First-principles data

Au₄MgRb₂Te₄ [#21]; r2SCAN+rVV10; formation enthalpy -0.56 eV atom⁻¹
FeZn₂O₃ [#36]; r2SCAN+U; formation enthalpy -1.59 eV atom⁻¹
PdPb₂TeO₆ [#148]; DFT (r2SCAN); formation enthalpy -1.00 eV atom⁻¹
RuHfGe [#189]; DFT (r2SCAN); formation enthalpy -0.79 eV atom⁻¹
spinel Rh₂CdO₄; DFT (r2SCAN); formation enthalpy -1.05 eV atom⁻¹
Mg2VF6 [P42/mnm]; DFT (r2SCAN); formation enthalpy -3.57 eV atom⁻¹
Zn₂BeAs₂ [#115]; DFT (r2SCAN); formation enthalpy -0.12 eV atom⁻¹
AlLiSi₂O₆ [#72]; DFT (r2SCAN); formation enthalpy -3.03 eV atom⁻¹ [experiment: Li2Al2Si4O12 (phase not stated): formation enthalpy = -6036.7 kJ/mol (298 K)]
MgGeAs₂ [#122]; r2SCAN+rVV10; formation enthalpy -0.34 eV atom⁻¹
CuLaBaTe₃ [#63]; r2SCAN+rVV10; formation enthalpy -1.53 eV atom⁻¹
NiSc₂C₂ [#127]; DFT (r2SCAN); formation enthalpy -0.41 eV atom⁻¹
Pt₈Mn₉B₂ [#65]; DFT (r2SCAN); formation enthalpy -0.63 eV atom⁻¹
WTaC₂ [#194]; r2SCAN+rVV10; formation enthalpy -0.23 eV atom⁻¹
SiC [#166]; DFT-PBE; formation enthalpy -0.07 eV atom⁻¹ [experiment: SiC (cubic, beta, F-43m): formation enthalpy = -65.3 kJ/mol (298.15 K)]
FeCo₄CuS₆ [#21]; DFT (r2SCAN); formation enthalpy -0.51 eV atom⁻¹
KTiF4 [P4/mmm]; r2SCAN+rVV10; formation enthalpy -3.47 eV atom⁻¹
MoZrI₂Br₄ [#12]; r2SCAN+U+rVV10; formation enthalpy -1.08 eV atom⁻¹
ScTaVB6 [P6mm]; DFT (r2SCAN); formation enthalpy -0.85 eV atom⁻¹
LaMn2Ge2 [I4/mmm]; DFT-PBEsol; formation enthalpy -0.44 eV atom⁻¹
La2IrO6 [P-3]; DFT (r2SCAN); formation enthalpy -2.47 eV atom⁻¹
SnAl₅Pt₃Li [#156]; DFT (r2SCAN); formation enthalpy -0.84 eV atom⁻¹
ThFe₂O₄ [#141]; r2SCAN+U; formation enthalpy -2.48 eV atom⁻¹
Be₄BAs [#141]; DFT (r2SCAN); formation enthalpy -0.03 eV atom⁻¹
NaReN2 [P-6m2]; DFT (r2SCAN); formation enthalpy -0.48 eV atom⁻¹
Tc₂NbGe [#225]; DFT (r2SCAN); formation enthalpy -0.32 eV atom⁻¹
Ir₅Fe₂Sc [#139]; DFT-PBE; formation enthalpy -0.34 eV atom⁻¹
Cs2AgInCl6 double perovskite [Fm-3m]; DFT-PBE; formation enthalpy -1.43 eV atom⁻¹
Mn3F8 [P2]; r2SCAN+U+rVV10; formation enthalpy -2.79 eV atom⁻¹
NbTeSe [P63mc]; DFT (LDA); formation enthalpy -0.68 eV atom⁻¹
Ag₃TlTe₂ [#31]; DFT-PBE; formation enthalpy -0.12 eV atom⁻¹
Mg3Cu4Be5 [P1]; DFT (r2SCAN); formation enthalpy -0.07 eV atom⁻¹
CuNa₂SiO₄ [#84]; DFT (r2SCAN); formation enthalpy -2.01 eV atom⁻¹